DFT results

a metal-ferroelectric-metal stack of (111)-oriented Pca2_1 Hf0.5Zr0.5O2 and Pt(111) electrodes at zero bias (6 cation planes thick, ordered alloy, fcc Pt strained to fit the film, abrupt single-domain model, polarization counted from cubic fluorite, with 1/2 O removed for each outermost cation at its top interface) was studied in PBEsol with a finer k-mesh on r²SCAN+rVV10 geometries (remark: not checked against measurements; an electrode reconstructed), where its [E(P↑) − E(P↓)]/A equals 0.06 J/m2.